DFT results

We ran transition-state theory on r2SCAN+rVV10 on the reaction [C4H9Si]H* + Ru(EtCp)2 → [C4H9Si]Ru(EtCp)* + EtCpH (Ru(EtCp)2 = bis(ethylcyclopentadienyl)ruthenium) at a full inhibitor layer of butylsilane (bound by SiH3(nBu) → SiC4H10* + H2; 6.3 per nm²) on bare ruthenium(0001) (1.57 nm² cell, gas at 10 Pa) (remark: not checked against measurements; from a constrained structure, not a true saddle; the final products' energy is unknown; the reference layer relaxed to a lower form; with estimated vibrations) and found that its log10 of the net rate per site in s⁻¹ at 150 °C, ignoring competing reactions is -121.4, its log10 of the net rate per site in s⁻¹ at 250 °C, ignoring competing reactions is -98.5 and its log10 of the net rate per site in s⁻¹ at 350 °C, ignoring competing reactions is -82.9.

We ran transition-state theory on r2SCAN+rVV10 on the reaction O-[C3H9Si]* + Ru(EtCp)2 → O-Ru(EtCp)* + [C3H9Si]EtCp (Ru(EtCp)2 = bis(ethylcyclopentadienyl)ruthenium) at a full inhibitor layer of (dimethylamino)trimethylsilane (bound by SiMe3(NMe2) + H* → SiC3H9* + C2H7N; 2.8 per nm²) on (0001)-oriented wurtzite ZnO with a hydroxyl-terminated surface carrying 5.6 bridged OH groups/nm² (1.44 nm² cell, gas at 10 Pa) (remark: not checked against measurements; from a constrained structure, not a true saddle; the final products' energy is unknown; the polar slab has an unscreened field; with estimated vibrations) and found that its log10 of the net rate per site in s⁻¹ at 150 °C, ignoring competing reactions is -65.9, its log10 of the net rate per site in s⁻¹ at 250 °C, ignoring competing reactions is -53.5 and its log10 of the net rate per site in s⁻¹ at 350 °C, ignoring competing reactions is -45.0.

When the reaction Mo(cht)(CO)2* + H2 → Mo(cht)(CO)2(H2) (which leaves the surface) on amorphous HfO2 at an OH density of 6.7 per nm² with adsorbed Mo(cht)(CO)2*, formed by loss of CO from Mo(cht)(CO)3 (1.19 nm² cell, gas at 10 Pa) is calculated with transition-state theory on HSE06-D3(BJ)//r2SCAN+rVV10 (remark: not checked against measurements; a higher saddle may lie on the way; one patch of a glass that a learned potential made; the precursor's own reaction is doubtful; the reference surface relaxed to a lower form; the surface rearranged as it relaxed), the log10 of the net rate per site in s⁻¹ at 150 °C, ignoring competing reactions is -6.9, the log10 of the net rate per site in s⁻¹ at 250 °C, ignoring competing reactions is -4.0, the log10 of the net rate per site in s⁻¹ at 350 °C, ignoring competing reactions is -2.4 and the log10 of the net rate per site in s⁻¹ at 450 °C, ignoring competing reactions is -1.5.

When the reaction Si-H* + RuCp2 → Si-Ru(C5H5)* + CpH (with further changes of bonds; RuCp2 = bis(cyclopentadienyl)ruthenium) on Si(100)-(2×1), with one OH and one H on each dimer, and every OH on the same side of the row (1.18 nm² cell, gas at 10 Pa) is calculated with transition-state theory on optB88-vdW//r2SCAN+rVV10 (remark: r2SCAN+rVV10 missed its lab check on sticking probabilities; other bonds change too), the log10 of the net rate per site in s⁻¹ at 150 °C, ignoring competing reactions is -15.3, the log10 of the net rate per site in s⁻¹ at 250 °C, ignoring competing reactions is -12.2, the log10 of the net rate per site in s⁻¹ at 350 °C, ignoring competing reactions is -10.1 and the log10 of the net rate per site in s⁻¹ at 450 °C, ignoring competing reactions is -8.5.

We ran transition-state theory on optB88-vdW//r2SCAN+rVV10 on the reaction O-H* + GaCl3 → O-GaCl2* + HCl at a full inhibitor layer of (dimethylamino)trimethylsilane (bound by SiMe3(NMe2) + H* → SiC3H9* + C2H7N; 2.8 per nm²) on a-SiO2 with a surface OH coverage of 4.1 per nm² (1.45 nm² cell, gas at 10 Pa) (remark: not checked against measurements; includes a rearrangement of the surface; one patch of a glass that a learned potential made; the slab has a lower form; with estimated vibrations) and found that its log10 of the net rate per site in s⁻¹ at 150 °C, ignoring competing reactions is -2.4, its log10 of the net rate per site in s⁻¹ at 250 °C, ignoring competing reactions is -2.2 and its log10 of the net rate per site in s⁻¹ at 350 °C, ignoring competing reactions is -2.0.

We ran transition-state theory on optB88-vdW//r2SCAN+rVV10 on the reaction Si(OH)(OtBu)3 → Si(OH)(OtBu)2* + OtBu* (Si(OH)(OtBu)3 = tris(tert-butoxy)(hydroxy)silane) at a full inhibitor layer of (dimethylamino)trimethylsilane (bound by SiMe3(NMe2) → SiC5H14N* + ½ H2; 2.0 per nm²) on bare tungsten(110) (1.48 nm² cell, gas at 10 Pa) (remark: not checked against measurements; from a constrained structure, not a true saddle; the final products' energy is unknown; the inhibitors move aside, over an unknown barrier; with estimated vibrations) and found that its log10 of the net rate per site in s⁻¹ at 150 °C, ignoring competing reactions is -75.4, its log10 of the net rate per site in s⁻¹ at 250 °C, ignoring competing reactions is -61.9 and its log10 of the net rate per site in s⁻¹ at 350 °C, ignoring competing reactions is -52.6.

We ran transition-state theory on r2SCAN+rVV10 on the reaction O-H* + HfCpCl3 → O-HfCl3* + CpH (HfCpCl3 = trichloro(cyclopentadienyl)hafnium) on native-oxide model for ruthenium consisting of a disordered RuO2 layer on Ru(0001) with 3.8 OH per square nanometre (1.57 nm² cell, gas at 10 Pa) (remark: this method missed its lab check on sticking probabilities; a structure isn't fully relaxed; includes a change of the surface's moments; one patch of a glass that a learned potential made) and found that its log10 of the net rate per site in s⁻¹ at 150 °C, ignoring competing reactions is 1.4, its log10 of the net rate per site in s⁻¹ at 250 °C, ignoring competing reactions is 3.7, its log10 of the net rate per site in s⁻¹ at 350 °C, ignoring competing reactions is 4.0 and its log10 of the net rate per site in s⁻¹ at 450 °C, ignoring competing reactions is 4.0.

We ran transition-state theory on rev-vdW-DF2//r2SCAN+rVV10 on the reaction Ru(cymene)(chd) → Ru(cymene)* + chd (Ru(cymene)(chd) = (1,3-cyclohexadiene)(p-cymene)ruthenium) on OH-terminated a-MoO3 (4.1 OH/nm²) as a model for molybdenum native oxide (1.46 nm² cell, gas at 10 Pa) (remark: this method missed its lab check on sticking probabilities; a lower path may exist; an upper limit; from a constrained structure, not a true saddle; its electronic state is in doubt; one patch of a glass that a learned potential made; with estimated vibrations) and found that its log10 of the net rate per site in s⁻¹ at 150 °C, ignoring competing reactions is -7.5, its log10 of the net rate per site in s⁻¹ at 250 °C, ignoring competing reactions is -4.8, its log10 of the net rate per site in s⁻¹ at 350 °C, ignoring competing reactions is -4.3 and its log10 of the net rate per site in s⁻¹ at 450 °C, ignoring competing reactions is -4.0.

We ran transition-state theory on r2SCAN+rVV10 on the reaction O-[C3H9Si]* + HfCl4 → O-HfCl3* + [C3H9Si]Cl at a full inhibitor layer of (dimethylamino)trimethylsilane (bound by SiMe3(NMe2) + H* → SiC3H9* + C2H7N; 2.8 per nm²), less one molecule per cell, on wurtzite CoO(0001) with 5.7 bridging OH per nm² (a model of native cobalt oxide) (1.40 nm² cell, gas at 10 Pa) (remark: not checked against measurements; a higher saddle may lie on the way; from a constrained structure, not a true saddle; with estimated vibrations) and found that its log10 of the net rate per site in s⁻¹ at 150 °C, ignoring competing reactions is -15.4, its log10 of the net rate per site in s⁻¹ at 250 °C, ignoring competing reactions is -9.9 and its log10 of the net rate per site in s⁻¹ at 350 °C, ignoring competing reactions is -6.2.

When the reaction MoF6 → MoF4* + F* + F* at a full inhibitor layer of bis(dimethylamino)dimethylsilane (bound by SiMe2(NMe2)2 → SiC6H17N2* + ½ H2; 2.0 per nm²), less one molecule per cell, on bare molybdenum(110) (1.54 nm² cell, gas at 10 Pa) is calculated with transition-state theory on optB88-vdW//r2SCAN+rVV10 (remark: not checked against measurements; an upper limit; with estimated vibrations), the log10 of the net rate per site in s⁻¹ at 250 °C, ignoring competing reactions is 4.2, the log10 of the net rate per site in s⁻¹ at 400 °C, ignoring competing reactions is 4.1 and the log10 of the net rate per site in s⁻¹ at 550 °C, ignoring competing reactions is 4.1.

We ran transition-state theory on HSE06-D3(BJ)//r2SCAN+rVV10 on the reaction GaCl3 → GaCl2* + Cl* at a full inhibitor layer of aniline (bound by aniline + OH* → C6H6N* + H2O; 4.5 per nm²), less one molecule per cell, on a-Al2O3 with a surface OH coverage of 7.2 per nm² (1.11 nm² cell, gas at 10 Pa) (remark: not checked against measurements; from a constrained structure, not a true saddle; one patch of a glass that a learned potential made; the product can fall back, so it assumes a further step that takes 1 s; the slab has a lower form; the top may be a constrained point on the way into the layer; with estimated vibrations) and found that its log10 of the net rate per site in s⁻¹ at 150 °C, ignoring competing reactions is 3.2, its log10 of the net rate per site in s⁻¹ at 250 °C, ignoring competing reactions is 0.7 and its log10 of the net rate per site in s⁻¹ at 350 °C, ignoring competing reactions is -1.6.

When the reaction GaMe3 → GaMe2* + Me* (GaMe3 = trimethylgallium) at a full inhibitor layer of butanethiol (bound by BuSH → C4H9S* + ½ H2; 5.6 per nm²) on clean TiN(100) surface (1.78 nm² cell, gas at 10 Pa) is calculated with transition-state theory on r2SCAN+rVV10 (remark: not checked against measurements; from a constrained structure, not a true saddle; its electronic state is in doubt; the final products' energy is unknown; the inhibitors move aside, over an unknown barrier; the reference layer relaxed to a lower form; with estimated vibrations), the log10 of the net rate per site in s⁻¹ at 150 °C, ignoring competing reactions is -37.6, the log10 of the net rate per site in s⁻¹ at 250 °C, ignoring competing reactions is -30.7 and the log10 of the net rate per site in s⁻¹ at 350 °C, ignoring competing reactions is -26.0.

When the reaction Ru(EtCp)2 → Ru(EtCp)* + EtCp* (Ru(EtCp)2 = bis(ethylcyclopentadienyl)ruthenium) on bare copper(110) (1.08 nm² cell, gas at 10 Pa) is calculated with transition-state theory on r2SCAN+rVV10 (remark: this method missed its lab check on sticking probabilities; crowded by its periodic images; the saddle covers only part of the step; with estimated vibrations), the log10 of the net rate per site in s⁻¹ at 150 °C, ignoring competing reactions is 0.9, the log10 of the net rate per site in s⁻¹ at 250 °C, ignoring competing reactions is 2.2, the log10 of the net rate per site in s⁻¹ at 350 °C, ignoring competing reactions is 1.8 and the log10 of the net rate per site in s⁻¹ at 450 °C, ignoring competing reactions is 1.4.

When the reaction MoCl5 → MoCl4* + Cl* at a full inhibitor layer of trimethoxy(propyl)silane (bound by Si(nPr)(OMe)3 + H* → SiC5H13O2* + CH4O; 2.0 per nm²), less one molecule per cell, on amorphous WO3 with 4.1 OH/nm² (model of the native oxide on W) (1.46 nm² cell, gas at 10 Pa) is calculated with transition-state theory on r2SCAN+rVV10 (remark: not checked against measurements; a higher saddle may lie on the way; in the adsorbed product the ligand only bridges to the surface; no saddle was found; one patch of a glass that a learned potential made; the product can fall back, so it assumes a further step that takes 1 s; the products lie above the transition state; with estimated vibrations), the log10 of the net rate per site in s⁻¹ at 250 °C, ignoring competing reactions is -6.1, the log10 of the net rate per site in s⁻¹ at 400 °C, ignoring competing reactions is -7.7 and the log10 of the net rate per site in s⁻¹ at 550 °C, ignoring competing reactions is -8.7.

When the reaction Mo(CO)2(NO)* + H2 → Mo(CO)(NO)(H2)* + CO on β-Si3N4(0001) with 6.0 OH and 6.0 NH per nm², carrying the product of O-H* + Mo(MeCp)(CO)2(NO) → O-Mo(CO)2(NO)* + MeCpH (1.50 nm² cell, gas at 10 Pa) is calculated with transition-state theory on rev-vdW-DF2//r2SCAN+rVV10 (remark: not checked against measurements; a higher saddle may lie on the way; the precursor's own reaction is doubtful; the saddle may be that of another motion; the slab has a lower form), the log10 of the net rate per site in s⁻¹ at 150 °C, ignoring competing reactions is -10.8, the log10 of the net rate per site in s⁻¹ at 250 °C, ignoring competing reactions is -8.0, the log10 of the net rate per site in s⁻¹ at 350 °C, ignoring competing reactions is -6.1 and the log10 of the net rate per site in s⁻¹ at 450 °C, ignoring competing reactions is -4.7.

We ran transition-state theory on rev-vdW-DF2//r2SCAN+rVV10 on the reaction N-H* + Ru(EtCp)2 → N-Ru(EtCp)* + EtCpH (Ru(EtCp)2 = bis(ethylcyclopentadienyl)ruthenium) on theta-TaN(0001), NH-terminated, with NH filling all sites of the next N layer (0.89 nm² cell, gas at 10 Pa) (remark: this method missed its lab check on sticking probabilities; a structure isn't fully relaxed; crowded by its periodic images; its electronic state is in doubt) and found that its log10 of the net rate per site in s⁻¹ at 150 °C, ignoring competing reactions is -28.7, its log10 of the net rate per site in s⁻¹ at 250 °C, ignoring competing reactions is -23.2, its log10 of the net rate per site in s⁻¹ at 350 °C, ignoring competing reactions is -19.4 and its log10 of the net rate per site in s⁻¹ at 450 °C, ignoring competing reactions is -16.7.

We ran transition-state theory on optB88-vdW//r2SCAN+rVV10 on the reaction Ru(tmm)(CO)3 → Ru(tmm)(CO)2* + CO (Ru(tmm)(CO)3 = tricarbonyl(trimethylenemethane)ruthenium) at a full inhibitor layer of aniline (bound by aniline + OH* → C6H6N* + H2O; 3.3 per nm²) on hydroxylated hexagonal La2O3(0001), with 10.0 OH per nm² (1.20 nm² cell, gas at 10 Pa) (remark: not checked against measurements; from a constrained structure, not a true saddle; the final products' energy is unknown; the slab has a lower form; the surface has many forms, and lower ones may exist; with estimated vibrations) and found that its log10 of the net rate per site in s⁻¹ at 150 °C, ignoring competing reactions is -35.9, its log10 of the net rate per site in s⁻¹ at 250 °C, ignoring competing reactions is -29.3 and its log10 of the net rate per site in s⁻¹ at 350 °C, ignoring competing reactions is -24.8.

We ran transition-state theory on optB88-vdW//r2SCAN+rVV10 on the reaction [C6H6N]* + MoO2Cl2 → Cl* + [C6H6N]MoO2Cl at a full inhibitor layer of aniline (bound by aniline → C6H6N* + ½ H2; 4.3 per nm²) on clean NiAl(110) surface (0.92 nm² cell, gas at 10 Pa) (remark: not checked against measurements; from a constrained structure, not a true saddle; the top may be a constrained point on the way into the layer; with estimated vibrations) and found that its log10 of the net rate per site in s⁻¹ at 250 °C, ignoring competing reactions is -11.0, its log10 of the net rate per site in s⁻¹ at 400 °C, ignoring competing reactions is -8.8 and its log10 of the net rate per site in s⁻¹ at 550 °C, ignoring competing reactions is -7.3.